- MgGa (space group Cmcm), In substituting for Mg, 1 in 12: vdW-DF-cx density of states within about 0.4 eV of the Fermi level 0.278 states/eV per atom
- tetragonal MnFeRh4Al2 (space group P4/mmm), point defect Mn_Al (q = 0) (site 2 of 2), 32-atom cell: r2SCAN meta-GGA density of states within about 0.4 eV of the Fermi level 0.253 states/eV per atom, spin polarisation near the Fermi level 63.99 %, net spin moment of the cell 40.07 μB, largest spin moment on one atom 3.852 μB
- triclinic YAu3Ga2 (space group P-1): DFT (PBEsol) density of states within about 0.4 eV of the Fermi level 0.354 states/eV per atom
- tetragonal TiFe2Al (space group P4/mmm): DFT-LDA density of states within about 0.4 eV of the Fermi level 1.007 states/eV per atom, largest spin moment on one atom 0.370 μB
- cubic CuSn2S4 (space group Fd-3m): DFT-LDA density of states within about 0.4 eV of the Fermi level 0.377 states/eV per atom
- ScCuGe (space group P-62m), In substituting for Ge (next to 6 Cu and 3 Sc), 5.56% In: HSE06 hybrid DFT density of states within about 0.4 eV of the Fermi level 0.152 states/eV per atom
- tetragonal La2Au3Al4Ge (space group P-4m2), point defect Ge_i (q = 0), 30-atom cell: DFT (PBEsol) density of states within about 0.4 eV of the Fermi level 0.317 states/eV per atom
- Hf2Al2Si2C5 (space group R3m), Cd substituting for Al (3-fold site), 1 in 8: r2SCAN meta-GGA density of states within about 0.4 eV of the Fermi level 0.133 states/eV per atom
- tetragonal Sc4TiAs5 (space group I4/m), point defect V_As (q = 0) (next to 4 Sc and 2 Ti), 40-atom cell: r²SCAN+rVV10 density of states within about 0.4 eV of the Fermi level 0.362 states/eV per atom
- ZrS (space group P4/nmm), La substituting for Zr, 1 in 16: r²SCAN+SOC density of states within about 0.4 eV of the Fermi level 0.557 states/eV per atom
- cubic MgYCu4 (space group F-43m), point defect V_Y (q = 0), 24-atom cell: r2SCAN meta-GGA density of states within about 0.4 eV of the Fermi level 0.490 states/eV per atom
- In3Au3PdSn2 (space group P3m1), As substituting for Sn (10-fold site), 1 in 8: HSE12s density of states within about 0.4 eV of the Fermi level 0.318 states/eV per atom